* WMoIrAg (Pmm2), (0 1 0) slab, d$_{slab}$ = 20.2 Å: hybrid DFT (HSE06) computed E$_g$ 0.0 eV
* ScHf$_2$N$_3$ (P$\bar{3}$m1), (10$\bar{1}$0) slab, d$_{slab}$ = 5.5 Å: DFT-PBEsol workfunction 4.2 eV
* Ti$_6$In$_2$O (P$\bar{3}$m1), (10$\bar{1}$0) slab, d$_{slab}$ = 20.3 Å: DFT (LDA) average DOS within approximately ±0.2 eV of the Fermi level 1.231 states/eV per atom
* ordered WSe$_{0.5}$Te$_{1.5}$ (P$\bar{6}$m2), vanadium-for-W substitution (site 1 of 3), sublattice concentration 1/12: r2SCAN+rVV10 lattice parameter a 3.481 Å, c-axis length 27.75 Å, average distance from the dopant site to its 6 nearest neighbors 2.538 Å, relative change in volume per atom -0.251 %
* CsRbH$_2$Br$_2$Cl$_2$ (C2): r2SCAN50 V/N 31 Å³/atom
* Li$_6$TaNbO$_8$ (Pm): DFT (r2SCAN) (remark: doubtful) harmonic mean of the directional hole effective masses 4.131 m0
* LaLu5N6 (C2/m): PET-MAD-S 1.6 (machine-learned potential) Debye temperature from elastic constants 473.2 K
* Na2ScAgF6 (R3), neutral Ag-on-Na antisite (site 1 of 2), 30-atom cell: GW (G0W0 from HSE06) computed largest spacing between adjacent energy levels near the Fermi level 6.578 eV, computed electronic gap between occupied and empty levels 6.578 eV
* FrLuS$_2$, (11$\bar{2}$0)-cut slab, roughly 8 angstroms thick, using the ordered phase's crystallographic axes, outermost francium atoms replaced by rubidium: DFT-PBEsol CBM depth below vacuum 2.1 eV
* Au7Zn (Fm-3m), Li substituting for Zn, 1 in 4: DFT (r2SCAN) average DOS within approximately ±0.4 eV of the Fermi level 0.291 states/eV per atom
* tetragonal PdO (P42/mmc), neutral Pd vacancy, 32-atom cell, O-rich: r2SCAN+D3(BJ)-ATM defect formation energy 0.1 eV
* Ba$_2$ScO$_4$ (I4/mmm), (0 0 1) slab, d$_{slab}$ = 6.6 Å: OFR2 (remark: doubtful: it includes the strain energy of another functional's geometry) surface energy per unit area 0.6 J m⁻²
* ordered Mg$_{0.25}$Zn$_{0.75}$Te (P3m1), (11$\bar{2}$0) slab, d$_{slab}$ = 6.5 Å: r2SCAN+rVV10 ionization potential 5.8 eV
* titanite-type CaGe$_2$O$_5$ (C2/c), point defect Re$_{Ca}$, 25% Re doping: DD-RSH-CAM computed largest spacing between adjacent energy levels near the Fermi level 2.252 eV, computed electronic gap between occupied and empty levels 1.748 eV, total spin magnetic moment of the cell 3 μB
* V3Mo8 (C2/m): DFT-PBEsol bulk elastic modulus 261 GPa
* Ni$_4$AgCu$_4$Sn$_3$ (Cm), point defect Al$_{Sn}$ (next to 2 Ag, 6 Cu and 4 Ni), sublattice concentration 1/9: optPBE-vdW average DOS within approximately ±0.4 eV of the Fermi level 0.523 states/eV per atom